Formula  Space group  Functional  Result
orthorhombic Y6Rh2Sn  Immm  r2SCAN  Y 4d PDOS per atom integrated over occupied states 2.0; DOS-weighted average of E − EF over occupied Y 4d states -1.76 eV; Rh 4d PDOS per atom integrated over occupied states 8.4; DOS-weighted average of E − EF over occupied Rh 4d states -2.73 eV; Sn 5s PDOS per atom integrated over occupied states 1.4; DOS-weighted average of E − EF over occupied Sn 5s states -7.77 eV
La2MnPt4Sn3  P-4m2  r2SCAN  La 5d PDOS per atom integrated over occupied states 2.1; DOS-weighted average of E − EF over occupied La 5d states -2.41 eV; La 4f PDOS per atom integrated over occupied states 0.2; DOS-weighted average of E − EF over occupied La 4f states -1.92 eV; Mn 3d PDOS per atom integrated over occupied states 5.4; DOS-weighted average of E − EF over occupied Mn 3d states -3.40 eV
hexagonal Mg5Ga  P-6m2  r2SCAN  Ga 4s PDOS per atom integrated over occupied states 1.6; DOS-weighted average of E − EF over occupied Ga 4s states -5.74 eV; Ga 4p PDOS per atom integrated over occupied states 2.7; DOS-weighted average of E − EF over occupied Ga 4p states -3.03 eV
cubic Y6MgTe8  Fm-3m  r2SCAN+rVV10  Y 4d PDOS per atom integrated over occupied states 2.1; Te 5s PDOS per atom integrated over occupied states 1.7; DOS-weighted average of E − EF over occupied Te 5s states -12.51 eV; Te 5p PDOS per atom integrated over occupied states 4.7; DOS-weighted average of E − EF over occupied Te 5p states -4.16 eV
monoclinic SrZnSi  C2/m  r2SCAN  Zn 3d PDOS per atom integrated over occupied states 10; DOS-weighted average of E − EF over occupied Zn 3d states -7.81 eV; Si 3p PDOS per atom integrated over occupied states 3.8; DOS-weighted average of E − EF over occupied Si 3p states -2.92 eV
Ni5Ge  Cmmm  r2SCAN  Ni 3d PDOS per atom integrated over occupied states 8.8; DOS-weighted average of E − EF over occupied Ni 3d states -2.18 eV; Ge 4s PDOS per atom integrated over occupied states 1.5; DOS-weighted average of E − EF over occupied Ge 4s states -10.05 eV; Ge 4p PDOS per atom integrated over occupied states 3.1; DOS-weighted average of E − EF over occupied Ge 4p states -5.06 eV
monoclinic Y2RuGe  P21/m  r2SCAN  Y 4d PDOS per atom integrated over occupied states 2.0; DOS-weighted average of E − EF over occupied Y 4d states -2.02 eV; Ru 4d PDOS per atom integrated over occupied states 7.5; DOS-weighted average of E − EF over occupied Ru 4d states -2.09 eV; Ge 4s PDOS per atom integrated over occupied states 1.4; DOS-weighted average of E − EF over occupied Ge 4s states -8.88 eV
monoclinic LaTaO4  P21/c  r2SCAN  O 2p PDOS per atom integrated over occupied states 4.8; centroid of the occupied O 2p PDOS (E_VBM = 0) -1.89 eV
rock salt CuBr  -  r2SCAN  Cu 3d PDOS per atom integrated over occupied states 9.9; centroid of the occupied Cu 3d PDOS (E_VBM = 0) -1.32 eV; Br 4p PDOS per atom integrated over occupied states 5.5; centroid of the occupied Br 4p PDOS (E_VBM = 0) -4.76 eV
monoclinic Nb4Te17I4  C2/c  r2SCAN+rVV10  Nb 4d PDOS per atom integrated over occupied states 4.4; Te 5s PDOS per atom integrated over occupied states 1.9; centroid of the occupied Te 5s PDOS (E_VBM = 0) -10.86 eV; Te 5p PDOS per atom integrated over occupied states 4.0; centroid of the occupied Te 5p PDOS (E_VBM = 0) -2.62 eV; I 5p PDOS per atom integrated over occupied states 5.4
monoclinic C14H13N3O3S  P21  r2SCAN+rVV10  N 2p PDOS per atom integrated over occupied states 4.1; centroid of the occupied N 2p PDOS (E_VBM = 0) -4.53 eV; S 3p PDOS per atom integrated over occupied states 1.7; centroid of the occupied S 3p PDOS (E_VBM = 0) -6.97 eV
Na3AgO2  Ibam  r2SCAN  Ag 4d PDOS per atom integrated over occupied states 9.7; centroid of the occupied Ag 4d PDOS (E_VBM = 0) -3.79 eV; O 2p PDOS per atom integrated over occupied states 5.3; centroid of the occupied O 2p PDOS (E_VBM = 0) -1.95 eV
tetragonal Ca2Pt3ZnGe4  P-4m2  r2SCAN  Pt 5d PDOS per atom integrated over occupied states 9.1; DOS-weighted average of E − EF over occupied Pt 5d states -3.93 eV; Zn 3d PDOS per atom integrated over occupied states 10; DOS-weighted average of E − EF over occupied Zn 3d states -7.63 eV; Ge 4s PDOS per atom integrated over occupied states 1.6; DOS-weighted average of E − EF over occupied Ge 4s states -9.09 eV
K5Cd3F12  P-62m  r2SCAN  K 3p PDOS per atom integrated over occupied states 6.0; DOS-weighted average of E − EF over occupied K 3p states -9.84 eV; Cd 4d PDOS per atom integrated over occupied states 9.9; DOS-weighted average of E − EF over occupied Cd 4d states -5.16 eV; F 2p PDOS per atom integrated over occupied states 5.7; DOS-weighted average of E − EF over occupied F 2p states -1.47 eV
La2MgPd3Sb4  P-4m2  r2SCAN  La 5d PDOS per atom integrated over occupied states 2.1; DOS-weighted average of E − EF over occupied La 5d states -2.70 eV; La 4f PDOS per atom integrated over occupied states 0.2; DOS-weighted average of E − EF over occupied La 4f states -1.74 eV; Pd 4d PDOS per atom integrated over occupied states 9.4; DOS-weighted average of E − EF over occupied Pd 4d states -3.49 eV
rhombohedral CaNiIr2Ga4  R-3m  r2SCAN  Ni 3d PDOS per atom integrated over occupied states 8.9; DOS-weighted average of E − EF over occupied Ni 3d states -2.16 eV; Ir 5d PDOS per atom integrated over occupied states 8.1; DOS-weighted average of E − EF over occupied Ir 5d states -3.05 eV; Ga 4s PDOS per atom integrated over occupied states 1.2; DOS-weighted average of E − EF over occupied Ga 4s states -7.14 eV